Simulation summary

CaF<sub>4</sub>Mg [C2/c, No. 15], neutral Cu interstitial defect, relative to the pure elements, supercell of 24 atoms
functional: MACE-MPA-0 (machine-learned potential)
energy of formation: 4.3 eV

Mg6Ga5Al [Immm]
functional: r2SCAN
mean density of states in a window of roughly ±0.4 eV centred on E<sub>F</sub>: 0.318 states/eV per atom